La2NTeF (C2/m) was studied in r²SCAN, where its mean distance d_avg of the 5 nearest atoms from the Te site equals 3.402 Å.